{"formula": "zirconium diarsenide (ZrAs2)", "sg": "No. 62", "case": "(1 0 1) facet", "xc": "DFT-r2SCAN", "work function φ [eV]": 4.04}
{"formula": "ScRuSi(1 1 2)", "sg": "No. 62", "xc": "DFT-r2SCAN", "work function φ [eV]": 4.14}
{"formula": "Sc7As2Te2", "sg": "Imm2", "case": "(010) surface", "xc": "DFT-r2SCAN", "work function φ [eV]": 3.85}
{"formula": "Sm2W3Si4(1 0 0)", "sg": "No. 14", "xc": "DFT-r2SCAN", "work function φ [eV]": 3.91}
{"formula": "ZrTaRu2(1 0 3)", "sg": "No. 123", "xc": "DFT-r2SCAN", "work function φ [eV]": 4.07}
{"formula": "Ca3AuSn3(1 0 -1)", "sg": "No. 12", "xc": "DFT-r2SCAN", "work function φ [eV]": 3.23}
{"formula": "NiRu2Al3", "sg": "Cmmm", "case": "(110) surface, no spin", "xc": "DFT-r2SCAN", "work function φ [eV]": 4.33}
{"formula": "YPd2Ge", "sg": "Pnma", "case": "(110) surface", "xc": "DFT-r2SCAN", "work function φ [eV]": 4.11}
{"formula": "BiSc3Te2(0 1 0)", "sg": "No. 63", "xc": "DFT-PBEsol", "work function φ [eV]": 4.02}
{"formula": "MnPtBe2", "sg": "Fm-3m", "case": "(210) surface", "xc": "DFT-r2SCAN", "work function φ [eV]": 4.34}
{"formula": "Nb6ReAu(2 1 1)", "sg": "No. 200", "xc": "DFT-r2SCAN", "work function φ [eV]": 3.93}
{"formula": "Ta2NbC2(1 3 1)", "sg": "No. 15", "xc": "DFT-r2SCAN", "work function φ [eV]": 3.79}
{"formula": "Mo2RuB2(0 3 1)", "sg": "No. 58", "xc": "DFT-r2SCAN", "work function φ [eV]": 4.78}
{"formula": "Zr6CuO(1 -1 2)", "sg": "No. 2", "xc": "r²SCAN+rVV10", "work function φ [eV]": 3.69}
{"formula": "HoZrAl4(1 0 0)", "sg": "No. 216", "xc": "DFT-r2SCAN", "work function φ [eV]": 3.47}
{"formula": "ScWSi(10-10)", "sg": "No. 189", "xc": "DFT (LDA)", "work function φ [eV]": 3.83}
{"formula": "LaPd3Pt2(0 4 1)", "sg": "No. 65", "xc": "DFT-r2SCAN", "work function φ [eV]": 4.07}
{"formula": "titanium monoboride (TiB)", "sg": "No. 62", "case": "(2 1 0) facet", "xc": "DFT-r2SCAN", "work function φ [eV]": 4.21}
{"formula": "A15 Ta3Au(1 1 1)", "xc": "DFT-r2SCAN", "work function φ [eV]": 4.07}
{"formula": "LiNiBi2", "sg": "P-3m1", "case": "(10-13) surface, no spin", "xc": "DFT-r2SCAN", "work function φ [eV]": 3.66}
{"formula": "Hf3Se4(3 1 0)", "sg": "No. 214", "xc": "r²SCAN+rVV10", "work function φ [eV]": 4.31}
{"formula": "SrNi2Zn(0 0 1)", "sg": "No. 51", "case": "non-spin-polarized", "xc": "DFT-r2SCAN", "work function φ [eV]": 2.71}
{"formula": "La4Ir(1 1 2)", "sg": "No. 141", "xc": "DFT-r2SCAN", "work function φ [eV]": 2.62}
{"formula": "GdAl4(0 1 1)", "sg": "No. 74", "xc": "DFT-r2SCAN", "work function φ [eV]": 4.35}
{"formula": "CaHg2(11-22)", "sg": "No. 191", "xc": "r²SCAN+rVV10", "work function φ [eV]": 3.36}
{"formula": "CaPd2Cu3", "sg": "P6/mmm", "case": "(10-10) surface", "xc": "DFT-r2SCAN", "work function φ [eV]": 2.96}
{"formula": "dihafnium silicide (Hf2Si)", "sg": "No. 140", "case": "(1 0 1) facet", "xc": "DFT (LDA)", "work function φ [eV]": 3.73}
{"formula": "NbRu", "sg": "P4/mmm", "case": "(101) surface", "xc": "DFT-r2SCAN", "work function φ [eV]": 4.31}
{"formula": "MnIr5(2 0 -1)", "sg": "No. 10", "xc": "DFT-r2SCAN", "work function φ [eV]": 5.32}
{"formula": "Nb3WMo6(1 0 1)", "sg": "No. 11", "xc": "DFT-r2SCAN", "work function φ [eV]": 3.61}
{"formula": "AlGeO2(0001)", "sg": "No. 166", "xc": "DFT-r2SCAN", "work function φ [eV]": 4.49}
{"formula": "Er2SnTe(1 0 1)", "sg": "No. 141", "xc": "r²SCAN+rVV10", "work function φ [eV]": 3.66}